CaCr2O6 (calcium chromium oxide) (C2/m), Y_Ca, substituted fraction x = 1/4 / SCAN / net spin moment of the cell 9 μB / largest spin moment on one atom 1.400 μB